Computed values

Within r2SCAN+rVV10, hexagonal BaSrCu₂ intermetallic in No. 186 is found to have an elastic constant C11 of 48.7 GPa, an elastic constant C12 of 20.3 GPa, an elastic constant C13 of 10.7 GPa, an elastic constant C33 of 31.7 GPa and an elastic constant C44 of 5.0 GPa.

Within r²SCAN, monoclinic CCsN₆O₂ in No. 14 is found to have an elastic constant C46 of 3.7 GPa.

triclinic C₁₆H₄₈Si₈ in No. 2 was studied in r2SCAN+rVV10, where its elastic constant C11 equals 15.7 GPa, its elastic constant C12 equals 5.0 GPa, its elastic constant C13 equals 3.5 GPa, its elastic constant C22 equals 15.1 GPa, its elastic constant C23 equals 4.8 GPa and its elastic constant C33 equals 17.6 GPa.

Within r²SCAN, cubic ScV₂Al₂₀ intermetallic in No. 227 is found to have an elastic constant C11 of 171 GPa, an elastic constant C12 of 68.6 GPa and an elastic constant C44 of 68.1 GPa.

Within r2SCAN+rVV10, triclinic In₂S₃TeZn in No. 1 is found to have an elastic constant C44 of 29.0 GPa, an elastic constant C55 of 28.4 GPa, an elastic constant C66 of 32.0 GPa, an elastic constant C14 of 0.9 GPa, an elastic constant C15 of -5.4 GPa and an elastic constant C16 of 5.0 GPa.

LBO (B₃LiO₅) in No. 33 was studied in r²SCAN, where its elastic constant C44 equals 73.9 GPa, its elastic constant C55 equals 87.6 GPa and its elastic constant C66 equals 42.3 GPa.

NaCuO2 in C2/m was studied in r²SCAN, where its elastic constant C46 equals 21.1 GPa.

Within r²SCAN, cubic B₃LiN₆Sr₄ in No. 229 is found to have an elastic constant C11 of 138 GPa, an elastic constant C12 of 50.3 GPa and an elastic constant C44 of 42.2 GPa.

Within r²SCAN, orthorhombic BaIr₂Al₅ intermetallic in No. 71 is found to have an elastic constant C11 of 140 GPa, an elastic constant C12 of 27.6 GPa, an elastic constant C13 of -12.0 GPa, an elastic constant C22 of 164 GPa, an elastic constant C23 of 41.2 GPa and an elastic constant C33 of 81.6 GPa.

monoclinic As₄HfPd₄TiZr in No. 6 was studied in r²SCAN, where its elastic constant C46 equals 0.5 GPa.

Within r²SCAN, orthorhombic LaPd₂Al₁₀ intermetallic in No. 69 is found to have an elastic constant C44 of 44.5 GPa, an elastic constant C55 of 39.9 GPa and an elastic constant C66 of 58.8 GPa.

BaMg2ZnSe4 in Cmcm was studied in r2SCAN+rVV10, where its elastic constant C11 equals 111 GPa, its elastic constant C12 equals 38.8 GPa, its elastic constant C13 equals 31.4 GPa, its elastic constant C22 equals 96.8 GPa, its elastic constant C23 equals 31.2 GPa and its elastic constant C33 equals 83.9 GPa.

Mg3MoO6 in R3 was studied in r²SCAN, where its elastic constant C15 equals -5.3 GPa.

monoclinic Co₃NiO₁₆P₄ in No. 6 was studied in r2SCAN+U, where its elastic constant C46 equals 2.6 GPa.

Within r²SCAN, trigonal C₂Sc₃Te₂Y in No. 156 is found to have an elastic constant C11 of 174 GPa, an elastic constant C12 of 60.4 GPa, an elastic constant C13 of 63.4 GPa, an elastic constant C33 of 198 GPa, an elastic constant C44 of 73.2 GPa and an elastic constant C14 of -4.2 GPa.

CuMn5(PO4)4 in P21 was studied in r2SCAN+U, where its elastic constant C11 equals 168 GPa, its elastic constant C12 equals 46.6 GPa, its elastic constant C13 equals 56.2 GPa, its elastic constant C22 equals 95.6 GPa, its elastic constant C23 equals 47.4 GPa and its elastic constant C33 equals 112 GPa.